Calculated properties

Q: What does HISS give for N on O's site near the interface of SiO2 on Si(001) (0.5 Å from interface 2 in a-SiO2, coordinated by 2 Si) (remark: one site in one model; the same calculation in HSE06 missed its lab check)?
A: The thermodynamic charge-state transition energy (0/-1) from the top of the silicon valence band is 0.20 eV.